## IrCuAl (C2/m), at 8 GPa
r²SCAN results
maximum first-shell bond length around iridium: 2.980 Å
volume change: -3.622 %

## IrNiGe2 (Pmn21), +1% biaxial strain in the (001) plane
GGA-PBE results
maximum first-shell bond length around iridium: 3.029 Å
lattice strain perpendicular to the (001) planes: -1.117 %